Simulation summary

Hf-Cu-In compound HfCu₄In (space group R3̄m, No. 166) by r²SCAN → crystal density 10.43 g/cm^3, ΔE vs. competing phases 13 meV atom⁻¹, cohesive energy of the solid 4.19 eV per atom, total density of states (TDOS) at EF 0.42 per eV per atom
Cu₂GeS₄Tl₂ (space group P2/c, No. 13) by HSE06+D3 → E_form -0.41 eV per atom
Gd-Pt-Pb compound GdPtPb (space group P6̄2m, No. 189) by r²SCAN (remark: the magnetic order is undecided) → magnetization M 0.00 Bohr magnetons per atom
Te–Sn in 15 µm of silicon, doped to 5e14 cm⁻³ by drift-diffusion with capture rates from HSE06-corrected PBE levels and PBE couplings → log10 of the current density in the dark -19.1 A/cm²
PtCdSb (space group F-43m) by r²SCAN → atomic volume 22.0 Å³ per atom
Zn2GaSe3I (space group P1) by r2SCAN+rVV10 → magnetization M 0.00 Bohr magnetons per atom
10^16.9 cm⁻³ Ag-doped ZnTe from growth at 620 °C and anion share 1 by VASP (PBEsol) (remark: an upper limit) → log10 of the number of compensating elementary charges per cm³ 12
Cs-Au-Sn compound CsAu₄Sn₃ (space group P4/mmm, No. 123) by PBE → magnetization M 0.00 Bohr magnetons per atom
sodium lead zinc chloride Na₂PbZn₃Cl₁₂ (space group P3̄1m, No. 162) by rev-vdW-DF2 → magnetization M 0.00 Bohr magnetons per atom
Si: silicon with 1 B added and 3 Si removed, in charge state −1, structure 716cf3 by our DFT code (PBEsol) → energy relative to the initial configuration -1.65 eV
paralaurionite (lead hydroxychloride), (101̄) slab by r2SCAN+rVV10 → specific surface energy 0.35 J/m2
Cr2UO9 (space group P-1) by r2SCAN+rVV10 → magnetization M 0.00 Bohr magnetons per atom
Na-Sr-Pd compound NaSrPd₄ (space group Cmmm, No. 65) by LDA → magnetization M 0.00 Bohr magnetons per atom
radium calcium fluoride Ra₂CaF₆ (space group P3̄, No. 147) by r2SCAN+rVV10 → calculated VBM–CBM gap 7.25 eV
bismuth neptunium oxide BiNpO (space group P4/nmm, No. 129) by r²SCAN → magnetization M 0.00 Bohr magnetons per atom
HfO2: monoclinic HfO2 with 1 Ag, 1 C, 1 O and 1 H added, in charge state +2, structure 80fbe0 by our DFT code (PBEsol) → energy relative to the initial configuration -0.01 eV
LaIrGa (space group P4/nmm) by r²SCAN → crystal density 9.82 g/cm^3, ΔE vs. competing phases 53 meV atom⁻¹, cohesive energy of the solid 5.43 eV per atom, total density of states (TDOS) at EF 0.74 per eV per atom
CaTiBr6 (space group P312) by rev-vdW-DF2 → calculated VBM–CBM gap 1.44 eV
Ba₃CaNd₈O₂₀Pd₄ (space group Pnc2, No. 30) by r²SCAN → crystal density 7.26 g/cm^3, ΔE vs. competing phases 32 meV atom⁻¹
CCo₂SiZr (space group Cmcm, No. 63) by r²SCAN → calculated VBM–CBM gap 0.00 eV
B2 TaRu (space group Pm-3m), (111) surface by PBE → specific surface energy 2.12 J/m2
barium molybdenum rhenium phosphide Ba₂Mo₃ReP₄ (space group P4₂/mcm, No. 132) by PBE → crystal density 6.93 g/cm^3, ΔE vs. competing phases 86 meV atom⁻¹, cohesive energy of the solid 5.08 eV per atom, total density of states (TDOS) at EF 0.75 per eV per atom
ZnAl2Sb2I2 (space group P-4m2) by HSE06 → calculated minimum direct band gap 1.20 eV
−2%-strained GaIn₃PSb₃ by PBEsol → formation energy with respect to the binary compounds 77.5 meV atom⁻¹